DFT results

Task: estimate the r2SCAN result for Ni2CoFe2 (I4mm).
Answer: net magnetic moment μ 1.87 μB per atom

Q: What does PBE give for ReMoS3Se (P3m1) (+3.6% biaxial strain in (0001), no Poisson relaxation)?
A: The net magnetic moment μ is 0.07 μB per atom.

Q: What does rSCAN give for AgCo (P-6m2) (with the lattice vectors of CoCu)?
A: The net magnetic moment μ is 0.85 μB per atom.

Task: estimate the PBEsol result for FePt3Ni2 (P2/m) (-1.6% biaxial strain in the (001) plane).
Answer: net magnetic moment μ 0.84 μB per atom

Task: estimate the PBEsol result for ZrFe6Ge6 (P6/mmm).
Answer: net magnetic moment μ 0.84 μB per atom

Task: estimate the PBE result for OsNbLi2O6 (R3) (-2.4% biaxial strain in (0001), no Poisson relaxation).
Answer: net magnetic moment μ 0.24 μB per atom

Q: What does PBE give for Mn2O3 (Ia-3)?
A: The net magnetic moment μ is 1.60 μB per atom.

Q: What does PBE+U give for MnCo2P2O8 (P21/c)?
A: The net magnetic moment μ is 0.00 μB per atom.

Task: estimate the PBEsol result for Co4VZrSi4 (C2/m).
Answer: net magnetic moment μ 0.05 μB per atom

As measured, Co0.6Ni0.4 (alloy, Fm-3m) has a saturation moment per atom of 1.33 μB.
Q: What does PBEsol give for Ni2Co3 (C2/m)?
A: The net magnetic moment μ is 1.23 μB per atom.

Task: estimate the PBE result for goethite (HFeO2) (AFM stacking of FM (010) layers).
Answer: net magnetic moment μ 0.00 μB per atom

Task: estimate the PBEsol result for CuNiCo (Imm2) ([010], [100] shear strain component = +1.2%).
Answer: net magnetic moment μ 0.75 μB per atom

Q: What does PBE+U give for CuPt2LiO6 (R32)?
A: The net magnetic moment μ is 0.00 μB per atom.

Q: What does PBE give for IrCoNiAl (F-43m)?
A: The net magnetic moment μ is 0.56 μB per atom.

Task: estimate the PBEsol result for AlMn2Sb (P2_1) ([001] axis strained uniaxially by +1%).
Answer: net magnetic moment μ 1.07 μB per atom

Q: What does r2SCAN give for CuCo (P-6m2) ([11-20] axis strained uniaxially by +1%)?
A: The net magnetic moment μ is 0.91 μB per atom.

Q: What does r2SCAN give for Bi4Mn2AlCa (Pmm2) (with the lattice vectors of CaMgMn2Bi4)?
A: The net magnetic moment μ is 0.00 μB per atom.

Task: estimate the PBE+U result for Cr5Sr2Ba3O15 (Cmmm).
Answer: net magnetic moment μ 0.40 μB per atom

Q: What does PBE+D3(BJ) give for PtVTe4 (P2/m)?
A: The net magnetic moment μ is 0.27 μB per atom.

Q: What does PBE+U give for Co2In2Bi2O9 (Pbam)?
A: The net magnetic moment μ is 0.00 μB per atom.

Q: What does AM05 give for MnS2 (Pnnm) ([100] axis strained uniaxially by -0.75%)?
A: The net magnetic moment μ is 0.00 μB per atom.

In experiments on FeSi (phase not stated), the saturation moment per atom is 0.1 μB (5 K, disordered alloy, per Fe atom, magnetisation measurements).
Q: What does PBE give for FeSi (P6_3/mmc) (input structure: wurtzite (B4))?
A: The net magnetic moment μ is 0.76 μB per atom.

Task: estimate the TPSS result for GdOBr (P4/nmm) (-3% biaxial strain in the (001) plane).
Answer: net magnetic moment μ 2.33 μB per atom

Task: estimate the PBE+U result for CrLiGe2O6 (C2/c).
Answer: net magnetic moment μ 0.30 μB per atom